Computed values

BaBO2(OH) in P21/c
functional: r2SCAN
electron m* at 15° relative to the c axis: 0.49 m_e
me* along b: 0.55 m_e
effective mass of electrons at an angle of 15° to the normal of the (100) plane: 0.57 m_e

calcium yttrium nickel silicide (CaYNi4Si4) in P4/mmm
functional: r2SCAN
density of states at the Fermi energy: 0.53 per eV per atom

LaYAu2Bi4 in P4mm
functional: r2SCAN+rVV10
formation energy per atom: -0.65 eV atom⁻¹

Au2CuGa intermetallic in Amm2
functional: r2SCAN
(ρλ)_max (worst transport axis): 10.3 ×10⁻¹⁶ Ω m²

Ni4Rh3 intermetallic in C2/m
functional: r2SCAN
total magnetic moment per atom: 0.88 μ_B/atom

Fe2Pt9Ag intermetallic in P4/mmm
functional: r2SCAN
NN Fe–Pt separation: 2.68 Å
Pt–Pt nearest-neighbor distance: 2.73 Å
NN Pt–Ag separation: 2.77 Å

FrOCN in Ima2
functional: r2SCAN
calculated E_gap: 4.61 eV

lithium aluminum oxide (Li5AlO4) in Pmmn
functional: HSE06
calculated min. direct gap: 6.81 eV
calculated band gap with SOC: 6.77 eV

MgNbNi4 in F-43m
functional: r2SCAN
colour parameter L*: 82
CIE 1976 a* coordinate: -5
b* coordinate in CIELAB colour space: 0.00
chroma (C*ab): 5

Rh6CuZn5 intermetallic in Immm
functional: r2SCAN
average QTAIM atomic volume of Rh: 16.0 Å3
average QTAIM atomic volume of Cu: 10.6 Å3
average QTAIM atomic volume of Zn: 10.4 Å3

HfZrCoCu intermetallic in Amm2
functional: r2SCAN
magnitude of the Zr quadrupole coupling constant: 18.5 MHz
highest-frequency Zr NQR line: 5.37 MHz
cobalt electric field gradient (Vzz): 4.87 ×10²¹ V/m²
Co-site field-gradient asymmetry parameter: 0.13
magnitude of the Co quadrupole coupling constant: 49.4 MHz
highest-frequency Co NQR line: 10.6 MHz

Y2Co2AlSn3 in Cm
functional: r2SCAN
partial DOS of Y 4d states at EF per eV and Y atom: 0.31
partial DOS of Co 3d states at EF per eV and Co atom: 0.46
partial DOS of Al 3p states at EF per eV and Al atom: 0.12
partial DOS of Sn 5s states at EF per eV and Sn atom: 0.017
partial DOS of Sn 5p states at EF per eV and Sn atom: 0.15

barium phosphide (BaP) in Pbca
functional: r2SCAN+rVV10 shifted to the HSE06 gap
calculated onset energy in excess of the band gap Eg: 0.20 eV
direct-transition absorption onset at α = 10 × 10⁴ cm⁻¹: 1.95 eV
direct optical absorption coefficient α at λ = 589 nm: 16 per μm
theoretical maximum power conversion efficiency of a 0.5 μm thick solar cell from direct absorption: 27.5 %

Cu(SO4)2 in C2/m
functional: r2SCAN+rVV10
mh* (∥ c): 3.2 m_e
mh* normal to the bc plane: 35 m_e

TiIr2 intermetallic in C2/m
functional: r2SCAN
NN Ti–Ir separation: 2.66 Å

yttrium gallium germanide (Y5Ga2Ge) in I4/mcm
functional: r2SCAN
remark: metallic, and in good metals electrons carry most of the heat
bulk/shear modulus ratio: 1.84
longitudinal sound velocity: 4.54 km/s
transverse acoustic velocity: 2.55 km/s
Debye sound velocity vD: 2.84 km/s
Debye characteristic temperature: 287 K
minimum lattice contribution to the thermal conductivity: 0.62 W m-1 K-1